Simulation summary

HSE06 gives a Ga vacancy near the interface of Al2O3 on As-terminated In0.5Ga0.5As(001) (8.4 Å into the In0.5Ga0.5As from interface 2, the lower As-terminated (001) face of In0.5Ga0.5As against Al2O3, at a site bonded to 4 As) (remark: one site in one model; one charge is only metastable; the defect moves or rebonds away from this site; this method missed its lab check) a thermodynamic charge transition level ε(0/-1) referenced to the In0.5Ga0.5As valence band maximum of 0.66 eV, a trap level (0/-1) below EC of In0.5Ga0.5As of -0.14 eV, a 0/-1 CTL referenced to the VBM of amorphous Al2O3 of 4.25 eV and a trap depth below the conduction band of amorphous Al2O3, 0/-1 transition of 1.19 eV.